Calculated properties

When an O atom (bonded to 3 Hf at 1.99 to 2.27 Å; 3.3 Å from the defect's centre; 4.3 Å into the amorphous Hf0.5Zr0.5O2 from the interface) at interstitial H (charge -2; spin moment 1 μB; 4.5 Å into the amorphous Hf0.5Zr0.5O2 from the interface) in a stack of amorphous Hf0.5Zr0.5O2 on amorphous SiO2 is calculated with HSE (remark: one small model of the interface; includes a wider rearrangement of the stack), the net charge on O from ground-state IAO population analysis is -0.73 e.

We ran HSE on Ta on Zr's site next to Y on Zr's site in monoclinic ZrO2 in P21/c (charge -1, spin 1/2, about C1 symmetry, nucleus: Zr with 7 O at 2.07 to 2.26 Å, 3.46 Å from the atom with the most spin) (remark: hardly checked against measurements for such a metal; the isotropic part lacks core polarization) and found that its ⁹¹Zr anisotropic hyperfine coupling constant b (A∥ = a + 2b) is -0.51 MHz.

We ran rev-vdW-DF2//r²SCAN+rVV10 on F2 adsorbed on hydroxylated wurtzite ZnO(10-10), with 3.0 terminal OH, 3.0 bridging OH and 3.0 H2O per nm² (coverage 0.75 per nm², intact) (remark: not checked against measurements; at best metastable, as a reacted form is lower in r2SCAN+rVV10) and found that its adsorption energy E_ads (negative = exothermic) is -0.32 eV.

We ran detailed balance with unit sticking on rev-vdW-DF2 on the cyclic fragment cyclo[CH(SiI₃)CHCHCHCH] adsorbed at the Mo/Si-terminated (110) facet of tetragonal MoSi₂ (remark: this method missed its lab check on binding energies; some starts fell apart, so it may be short-lived) and found that its log10 k_des (s⁻¹) at 200 °C is -12.9, its log10 k_des (s⁻¹) at 300 °C is -7.5 and its log10 k_des (s⁻¹) at 400 °C is -3.7.

When a Ti adatom on Zr(0001) is calculated with GGA-PBEsol (remark: the same calculation in r2SCAN+rVV10 missed its lab check on metal adatoms), the adatom adsorption energy, E_ads = E(slab+atom) − E(slab) − E(atom) is -4.588 eV.

We ran rev-vdW-DF2 on the Ir(C₂H₄)₂(acetylacetonato) complex on Ir(211) pre-dosed with 5.5 H per nm² (1.82 nm² cell, acac: acetylacetonate) and found that its net atoms-in-molecules (AIM) charge of the adsorbate is 0.01 e, its change in surface work function after adsorption is -1.14 eV and its highest harmonic vibrational frequency of the adsorbate is 3107 cm-1.

When thermal ALD of Ru on Ru(0001) from RuH2(PF3)4, then HI, then H2 (doses: 10 Pa for 2 s then 100 Pa for 10 s then 100 Pa for 10 s, with 5 s purges) is calculated with a mean-field microkinetic model on r²SCAN+rVV10//rev-vdW-DF2 (worse than guessing on published processes) (remark: this model missed its lab check; unlimited, CVD-like growth from an endless supply of gas, with solid Ru2P favoured; the precursor alone deposits more if its residues can form a compound), the net per-cycle Ru growth at 400 °C is 0.45 atoms/nm².

When Oᵢ-Cl_{O} in corundum (Al₂O₃) (charge 0, spin 1/2, about C1 symmetry, nucleus: O with 3 Al at 1.84 to 1.95 Å and 1 O at 1.86 Å, part of the defect and with the most spin) is calculated with DD-PBE0 on HSE06 geometries (remark: this charge is never the stable one), the isotropic hyperfine interaction with the oxygen-17 nucleus is -69.6 MHz, the uniaxial hyperfine constant b of the oxygen-17 nucleus (A∥ = a + 2b) is -86.9 MHz, the quadrupolar coupling constant χ of oxygen-17 is -6.21 MHz and the Voronoi atomic spin population ρ is 0.488 electrons.